Formula  Space group  Functional  Remark  Result
diplatinum silicide  I4/mmm  r²SCAN  not checked against measurements  bulk Sharvin conductance per unit area in the [111̄] direction at 300 K 0.804 ×10¹⁵ S/m²
ditantalum nitride  P3̄m1  r²SCAN  not checked against measurements  bulk Sharvin conductance per unit area in the [0001] direction at 300 K 0.924 ×10¹⁵ S/m²
triniobium aluminide  Pm3̄n  RPBE on rescaled r²SCAN geometries  not checked against measurements  bulk Sharvin conductance per unit area in the [100] direction at 300 K 0.961 ×10¹⁵ S/m²